{"compound": "La₂YScSb₄", "space_group": "P2/m", "method": "r2SCAN+rVV10", "theoretical E_g^SOC [eV]": 0.00}
{"compound": "Au3Sb", "space_group": "Pnma", "method": "DFT-HSE06", "theoretical E_g^SOC [eV]": 0.00}
{"compound": "Ba₂Pt₄InSn₃", "space_group": "P4̄m2", "method": "DFT-r2SCAN", "theoretical E_g^SOC [eV]": 0.00}
{"compound": "Ti₁₂Al₃Sb", "space_group": "Pmmm", "method": "DFT-r2SCAN", "theoretical E_g^SOC [eV]": 0.00}
{"compound": "ScAl₂B₂₈", "space_group": "P1", "method": "DFT-HSE06", "theoretical E_g^SOC [eV]": 0.65}
{"compound": "Ni2InSn", "space_group": "Pmmn", "method": "DFT-r2SCAN", "theoretical E_g^SOC [eV]": 0.00}
{"compound": "Ba₃ZrIr₂O₉", "space_group": "P6₃/mmc", "method": "DFT-r2SCAN", "theoretical E_g^SOC [eV]": 0.15}
{"compound": "Ba₂Hg₃Pd₇O₁₄", "space_group": "C2/m", "method": "DFT-r2SCAN", "theoretical E_g^SOC [eV]": 0.00}
{"compound": "CsPdHg₃", "space_group": "Pm3̄m", "method": "DFT-r2SCAN", "theoretical E_g^SOC [eV]": 0.00}
{"compound": "Ta₈NbMo₂", "space_group": "C2/m", "method": "DFT-r2SCAN", "theoretical E_g^SOC [eV]": 0.00}
{"compound": "BiNi2Te3", "space_group": "P-3m1", "method": "r2SCAN+rVV10", "theoretical E_g^SOC [eV]": 0.00}
{"compound": "CuTeSe₄", "space_group": "P2/c", "method": "DFT-HSE06", "theoretical E_g^SOC [eV]": 0.00}
{"compound": "Ra2InZrO6", "space_group": "Fm-3m", "method": "DFT-r2SCAN", "theoretical E_g^SOC [eV]": 0.00}
{"compound": "La₁₀In₃Sb₃", "space_group": "P6̄2m", "method": "DFT-r2SCAN", "theoretical E_g^SOC [eV]": 0.00}
{"compound": "K₃Ce₂ThSe₆", "space_group": "C2/m", "method": "r2SCAN+rVV10", "theoretical E_g^SOC [eV]": 0.00}
{"compound": "Ti6ZnSb", "space_group": "P-6m2", "method": "DFT-r2SCAN", "theoretical E_g^SOC [eV]": 0.00}
{"compound": "RhIrPd2", "space_group": "R3m", "method": "DFT-r2SCAN", "theoretical E_g^SOC [eV]": 0.00}
{"compound": "Y3CmZr4O14", "space_group": "R-3m", "method": "DFT-r2SCAN", "theoretical E_g^SOC [eV]": 2.22}
{"compound": "Li4TbDy3Te8", "space_group": "R-3m", "method": "DFT-HSE06", "remark": "4f levels left out", "theoretical E_g^SOC [eV]": 1.23}
{"compound": "TiTaNbRh", "space_group": "P4mm", "method": "DFT-r2SCAN", "theoretical E_g^SOC [eV]": 0.00}
{"compound": "ZrTi₂Au₆", "space_group": "C2/m", "method": "DFT-r2SCAN", "theoretical E_g^SOC [eV]": 0.00}
{"compound": "Hf₄MnIr₃", "space_group": "I4/mmm", "method": "DFT-r2SCAN", "theoretical E_g^SOC [eV]": 0.00}
{"compound": "Ta₂Se₃", "space_group": "P2₁/m", "method": "DFT-HSE06", "theoretical E_g^SOC [eV]": 0.00}
{"compound": "TaCoIr₂", "space_group": "P4/mmm", "method": "DFT-r2SCAN", "theoretical E_g^SOC [eV]": 0.00}
{"compound": "YHf₂Ga₄", "space_group": "I4/mmm", "method": "DFT-r2SCAN", "theoretical E_g^SOC [eV]": 0.00}
{"compound": "Th₂Ni₃ZnSi₄", "space_group": "P4̄m2", "method": "DFT-r2SCAN", "theoretical E_g^SOC [eV]": 0.00}
{"compound": "TaNbWMn", "space_group": "P4mm", "method": "DFT-r2SCAN", "theoretical E_g^SOC [eV]": 0.00}
{"compound": "In₂GePo", "space_group": "I4̄2d", "method": "r2SCAN+rVV10", "theoretical E_g^SOC [eV]": 0.00}
{"compound": "Ga8As7P", "space_group": "F-43m", "method": "DFT-HSE06", "theoretical E_g^SOC [eV]": 1.41}
{"compound": "Ni₂GaTe₃", "space_group": "P3̄m1", "method": "DFT-HSE06", "theoretical E_g^SOC [eV]": 0.00}
{"compound": "Zr3Cu4Sn6", "space_group": "I4/mmm", "method": "DFT-r2SCAN", "theoretical E_g^SOC [eV]": 0.00}
{"compound": "CrTe2", "space_group": "Cmce", "method": "r2SCAN+rVV10", "theoretical E_g^SOC [eV]": 0.00}